Calculated properties

## intrinsic stacking fault on (1 1 1) with displacement vector 1/6[1 1 -2] in fcc Ir
GGA-PBEsol results
remark: not checked against measurements
stacking fault energy: 0.391 J/m²